Simulation summary

Crystal, Symmetry, Case, Theory, Remark, Result
diamond-cubic Ge, -, "pair made of an interstitial F atom and an interstitial O atom, lowest-energy structure taken separately for each charge", r2SCAN meta-GGA, -, "min eig(Pij), elastic dipole tensor, q = +1, EF − E_VBM = 0 (positive for expansion) 7.6 eV; elastic dipole tensor, middle principal component, q = +1, EF at VBM, positive if the defect expands the lattice 12.0 eV; largest principal value of the elastic dipole tensor in charge state +1 with the Fermi level at the VBM (positive for lattice expansion) 15.0 eV"
amorphous In-Ga-Zn-O (In:Ga:Zn = 10:1:1), -, "O atom (bonded to 4 In; 2.69 Å from the defect) at an O vacancy holding one H (charge +1; as H on metal; the missing O was bonded to 4 In; nearest metals In at 2.1 Å, In at 2.2 Å, In at 2.3 Å, In at 2.6 Å and In at 3.5 Å)", r2SCAN meta-GGA, "not checked against measurements; a learned potential made the glass; without the cell's charged background, about 0.2 eV higher per unit of positive charge; with the core hole its sign may differ", "O 1s BE shift (initial state only) vs. mean O BE of the defect-free film 0.51 eV; O 1s binding energy shift in the initial-state approximation, relative to the same atom without the defect -0.01 eV"
"Nb–I bond cleavage in adsorbed NbI, leaving Nb* and I*, on NbSi₂(101̄2) with Si termination", -, -, harmonic transition-state theory on RPBE//rev-vdW-DF2, the surface itself rearranges, "log10 of the reverse rate coefficient in s⁻¹ per surface site at 300 °C, for unit coverages of the reacting species 11.7"
amorphous In-Ga-Zn-O (In:Ga:Zn = 3:1:1), -, "Zn atom (bonded to 4 O at 1.96 to 2.04 Å), defect-free, melt-quenched sample 4", r2SCAN with semicore states, such values missed their lab check; a learned potential made the glass, ⁶⁷Zn C_Q 21.7 MHz
c-Si, -, "pair made of a substitutional Zn atom and the vacancy, charge -1, spin 1/2, about Cs symmetry, nucleus: Si with 3 Si at 2.36 to 2.41 Å and 1 Zn at 2.76 Å, 3.62 Å from the atom with the most spin, mean of 2 alike", HSE06 hybrid DFT, "rough, as it's sensitive to the k-mesh; the isotropic part lacks core polarization", isotropic hyperfine interaction with the ²⁹Si nucleus -65.9 MHz; anisotropic HF interaction constant b for ²⁹Si (defined by A∥ = a + 2b) -5.75 MHz
Ru, P6₃/mmc, "[0001] tensile test at a constant confining pressure of 4 GPa, other stresses relaxed, stress and strain measured from the hydrostatically compressed state", DFT (PBEsol), -, true stress σ at a tensile strain of 1% 6.17 GPa; true stress σ at a tensile strain of 2.5% 14.9 GPa; true stress σ at a tensile strain of 5% 27.8 GPa; true stress σ at a tensile strain of 7.5% 38.7 GPa
isolated neutral Ar–Cd atom pair, -, "different orbitals for different spins, lowest state found", scalar-relativistic r2SCAN, -, net unpaired electron count at an internuclear distance of 0.8 Å 0.00; net unpaired electron count at an internuclear distance of 0.9 Å 0.00; net unpaired electron count at an internuclear distance of 1 Å 0.00; net unpaired electron count at an internuclear distance of 1.1 Å 0.00; net unpaired electron count at an internuclear distance of 1.2 Å 0.00; net unpaired electron count at an internuclear distance of 1.3 Å 0.00
diffusion of the Al self-interstitial in bulk Al3Sc, -, -, r2SCAN+rVV10, the same calculation in r2SCAN missed its lab check, barrier to migration 0.07 eV
first transition state in the aqueous cleavage of the Si-Si bond of Si(OSiH3)(SiH3)2-SiH3 (a cluster model of silicon under its native oxide) by water, -, "3 further explicit waters, in pure water, associative path; at this point: Si-O forms and 2 H transfers", B3LYP-D4/C-PCM, -, Si–Si(leaving group) distance 2.349 Å; imag. freq. (abs. value) 172 1/cm; length of the partially formed Si-O bond 2.023 Å; entering group–reaction centre–leaving group angle 85 °
gaseous Ti(O)H⁺, -, "singlet, cation of: hydridooxotitanium", ωB97X-D3(BJ), -, "ω_harm (mode 1 of 3, numbered by increasing wavenumber) 640 1/cm; ω_harm (mode 2 of 3, numbered by increasing wavenumber) 1209 1/cm; ω_harm (mode 3 of 3, numbered by increasing wavenumber) 1913 1/cm"
adsorbed SiH₃SiH₂ on Mo(110) with preadsorbed N(CH₃)₂ at 4.5 per nm², -, slab area 1.12 × 10⁻¹⁴ cm² per cell, r2SCAN+rVV10//rev-vdW-DF2, "the same calculation in rev-vdW-DF2 missed its lab check on clean surfaces; the layer rearranges into a higher form than its reference, and a lower one may exist; an adsorbed state may be short-lived", "E_f (vs. SiH₄(g), H₂(g)) -1.54 eV; shift in adsorption energy vs. the clean surface (positive if weaker) 0.93 eV"
Ag, Fm3̄m, "F bound to a monovacancy, exposed to F₂ gas at 1 bar, equilibrium vacancy population, compound formation suppressed", PBEsol on rescaled r2SCAN geometries, "not checked against measurements; it has a very soft mode at the vacancy, so its vibrations are rough; beyond the dilute limit, so only a formal value", log10 of the equilibrium concentration of dissolved F in atoms per host atom at 100 °C 15.6; log10 of the equilibrium concentration of dissolved F in atoms per host atom at 400 °C 8.0; log10 of the equilibrium concentration of dissolved F in atoms per host atom at 800 °C 4.6
the gas-phase dissociative electron attachment e⁻ + MgClBr → MgCl⁻ + Br, -, -, ωB97M-V//ωB97X-D3(BJ), not checked against measurements, thermochemical onset at 0 K 2.48 eV
amorphous In-Ga-Zn oxide (In:Ga:Zn = 5:1:3), -, -, r2SCAN meta-GGA, a learned potential made the glass, population of 3-fold O sites as a share of all O 29 %; population of 4-fold O sites as a share of all O 69 %; population of 5-fold O sites as a share of all O 1 %
SiC, P6₃mc, "substitutional B on the Si site at the (4,4) quadruple Shockley stacking fault on the (0001) plane, polytype 4H, Zhdanov numbers along the outward normal of the Si face, net charge -1", r2SCAN (VASP), not checked against measurements; uncertain by about 0.01 eV from the potential step across the fault, "segregation energy (on the site nearest the fault plane, negative if bound, from the bulk's hexagonal site, from the side of the polar fault on which the guest's energy is lower) 0.130 eV; segregation energy (on the lowest site near the fault, negative if bound, from the bulk's hexagonal site, from the side of the polar fault on which the guest's energy is lower) 0.106 eV"
"thermal ALD of TiAl on Al-terminated γ-TiAl(110) from Ti(N(CH3)2)4, then Al(CH3)3, then H2", -, "doses: 10 Pa for 2 s then 100 Pa for 10 s then 100 Pa for 10 s, with 5 s purges", a mean-field microkinetic model on rev-vdW-DF2 (worse than guessing on published processes), "this model missed its lab check; the model has no sink for the precursor's carbon, so any that stays limits growth; saturation is unsure, as dense layers rebuild the surface; no growth of TiAl, with solid C favoured; that may be false, as this functional puts deposition too far uphill; not yet steady", net areal density of Al atoms added per cycle at 400 °C 0.24 atoms/nm²; net areal density of Ti atoms added per cycle at 400 °C 0.00 atoms/nm²
SiO* → O* + Si* on Ni/Si-terminated NiSi(111), -, -, optB88-vdW//rev-vdW-DF2, not checked against measurements, ΔrE for separately adsorbed species -0.21 eV
amorphous In-Ga-Zn-O (In:Ga:Zn = 1:3:2), -, "Zn atom (with a share of the trapped electrons; neighbours O at 1.88, 2.01 and 2.14 Å; nearest metal Ga at 2.44 Å; 1.4 Å from the defect) at an O vacancy (charge 0; the missing O was bonded to 1 Ga and 3 Zn; nearest metals Zn at 1.4 Å, Ga at 1.6 Å, Zn at 2.0 Å, Zn at 2.0 Å and Ga at 3.1 Å)", LAK ΔSCF on r2SCAN geometries, not checked against measurements; a learned potential made the glass, Zn 2p core-level binding energy shift relative to the Zn average in the defect-free film -0.18 eV
single tantalum atom substituted into the copper lattice 4.1 Å beneath the (111) face, -, -, rev-vdW-DF2, -, Ta height above the topmost atoms of the clean surface -4.06 Å; Ta displacement from the ideal lattice site 0.09 Å; d_min(Ta–Cu) 2.58 Å; QTAIM charge of Ta 1.02 e; maximum atomic displacement d_max in the host 0.13 Å
"wurtzite AlN with Sc on 16.7% of the cation sites, with the dopants filling adjacent basal planes in turn", -, "stress-free, Al40Sc8N48 cell, uniform polarization reversal through the layered hexagonal structure", DFT-LDA, -, "spontaneous polarisation along c, taken as half the switched charge 127.7 μC/cm2"
atomic Br adsorbed on Mo/N-terminated β-Mo2N(001), -, -, r2SCAN+rVV10//rev-vdW-DF2, the same calculation in rev-vdW-DF2 missed its lab check on binding energies, "adsorption Gibbs free energy ΔG_ads(T, p) at T = 200 °C and p = 10 Pa, harmonic approximation -3.19 eV; adsorption Gibbs free energy ΔG_ads(T, p) at T = 300 °C and p = 10 Pa, harmonic approximation -2.99 eV; adsorption Gibbs free energy ΔG_ads(T, p) at T = 400 °C and p = 10 Pa, harmonic approximation -2.79 eV"
NiAs-type NiSb, -, "grain-boundary-free, perfectly rough surfaces (p = 0), orientationally averaged", r2SCAN with spin–orbit coupling + a Boltzmann size-effect model, not checked against measurements; its bulk resistivity comes from a calculation that missed its lab check, "295 K resistivity of a square nanowire, 5 nm × 5 nm cross-section 29.1 micro-ohm cm; 295 K resistivity of a square nanowire, 10 nm × 10 nm cross-section 18.8 micro-ohm cm; 295 K resistivity of a square nanowire, 20 nm × 20 nm cross-section 13.6 micro-ohm cm; 295 K resistivity of a square nanowire, 50 nm × 50 nm cross-section 10.5 micro-ohm cm"
bare W(110), -, "MoCl5 adsorbed on a full inhibitor layer of trimethylamine (bound by NMe3 → C3H8N* + ½ H2; 3.4 per nm²), 1.48 nm² cell", r2SCAN+rVV10, not checked against measurements, molecular adsorption energy (negative if bound) -3.75 eV
elementary step CH₃NC(CH₃)NCH* + * → CH₃NC(CH₃)NC* + H* on Rh(111), -, -, harmonic transition-state theory on RPBE//rev-vdW-DF2, "no saddle, as the path falls straight to the products", "log10 of the forward rate coefficient in s⁻¹ at 200 °C 9.8; log10 of the forward rate coefficient in s⁻¹ at 300 °C 10.3; log10 of the forward rate coefficient in s⁻¹ at 400 °C 10.8; log10 of the reverse rate coefficient in s⁻¹ per surface site at 300 °C, for unit coverages of the reacting species 5.7"
amorphous Al2O3 with 7.2 OH per nm², -, "reaction O-H* + MoO2Br2 → O-MoO2Br* + HBr at a full inhibitor layer of (dimethylamino)trimethylsilane (bound by SiMe3(NMe2) + H* → SiC3H9* + C2H7N; 2.7 per nm²), less one molecule per cell,, 1.11 nm² cell", rev-vdW-DF2//r2SCAN+rVV10, not checked against measurements; one patch of a glass that a learned potential made; the slab has a lower form, "transition-state level, with the zero of energy at the separated reactants -0.59 eV; Ea from the adsorbed state 0.63 eV; change in transition-state energy on inhibition, inhibited minus uninhibited, most favourable site on each surface 0.17 eV; reaction energy to the adsorbed products, relative to the separated reactants -0.79 eV; energy of the separated products relative to the separated reactants -0.44 eV"
amorphous SiO2 of low density, -, "one triplet O2 molecule, at one cell's bottleneck, centred 3.15 Å from the nearest atom of the undisturbed glass, closest contact O to O 3.12 Å, at the transition state", r2SCAN+rVV10, "the glass is a bond-switching model; the search can miss sites where the gas takes an electron or reacts; the top is approximate, as no saddle converged", "guest harm. vib. freq. (highest, glass fixed) 1640 1/cm; 2nd highest harmonic frequency of the guest (host atoms fixed) 70 1/cm; 3rd highest harmonic frequency from the guest-only partial Hessian 60 1/cm; guest harm. vib. freq. (4th highest, glass fixed) 50 1/cm"
amorphous InGaZnO4 (cooled at 3 K/ps), -, "O atom (bonded to 1 Ga and 3 Zn; 3.44 Å from the defect) at an O vacancy (charge 0; the missing O was bonded to 2 In and 1 Zn; nearest metals In at 1.8 Å, In at 1.9 Å, Zn at 2.0 Å, Ga at 3.0 Å and Zn at 3.4 Å)", HSE06 on r2SCAN geometries, such values missed their lab check; a learned potential made the glass, ¹⁷O quadrupole coupling constant (C_Q) 3.80 MHz
"monoclinic (P21/c) Hf0.5Zr0.5O2 with La on 6.25% of the cation sites, Ti on 3.12% of the cation sites and compensating vacancies on 1.56% of the O sites", -, "stress-free, one quasi-random Zr15Hf14La2TiO63 cell", DFT-LDA, not checked against measurements, smallest of the three pseudocubic lattice parameters 5.115 Å; intermediate pseudocubic lattice constant 5.181 Å; longest edge of the pseudocubic cell 5.235 Å
a free-standing (0001) film of 10 cation layers cut from wurtzite (P63mc) AlN, -, "2×2 cell, with 3 × (OH⁻ added on the positive face and H⁺ added on the negative face) per 33 Å² cell", r2SCAN+rVV10, not checked against measurements, "polar displacement at the film centre normalised to bulk, projected on the bulk polarisation direction 104 %; magnitude of the cation off-centring relative to the anions, parallel to the surface, at the centre of the film 0.000 Å; u_cation − u_anion at the slab center, projected on the normal pointing to the positive face 0.613 Å"
MgO, Fm-3m, N on O's site, r2SCAN with HSE06 band edges, the carriers may be the host's own; a charge may not be stable; the host's gap may be too narrow; this method missed its lab check, double donor level (1+/2+) above Ev 0.37 eV; double donor level (1+/2+) below Ec 6.17 eV
adsorbate-free Cu₂O(111), -, "ordered monolayer of the thiol C12H10S (R-SH → RS* + H*, R = biphenyl-4-yl, H* on a surface anion), areal density 4.84 nm⁻², 3-molecule supercell", rev-vdW-DF2, "this kind of calculation missed its lab check; such tilts were far too large; a non-stoichiometric surface may be more stable; the molecules pull a cation off the surface, and may etch it", average chain tilt angle with respect to the surface normal 18 °
Al(acac)I2* on Al/Ni-terminated NiAl(110), -, acac: acetylacetonate, r2SCAN+rVV10//rev-vdW-DF2, the same calculation in rev-vdW-DF2 missed its lab check on binding energies, "adsorption Gibbs free energy ΔG_ads(T, p) at T = 200 °C and p = 10 Pa, harmonic approximation 0.26 eV; adsorption Gibbs free energy ΔG_ads(T, p) at T = 300 °C and p = 10 Pa, harmonic approximation 0.60 eV; adsorption Gibbs free energy ΔG_ads(T, p) at T = 400 °C and p = 10 Pa, harmonic approximation 0.94 eV"